DFT results

Fm-3m SrS(100) on P63/mmc MoSe2(0001) by r2SCAN+rVV10 → work of separation per unit area 0.374 J/m², smallest cross-interface atomic separation 3.57 Å, dipole-induced potential shift at the interface -0.221 eV
P63/mmc MoTe2(0001) on F-43m SiC(110), fit 3 by r2SCAN+rVV10 with HSE06 band edges → valence band offset Ev(MoTe2) − Ev(SiC) 0.901 eV, conduction band offset Ec(MoTe2) − Ec(SiC) -0.114 eV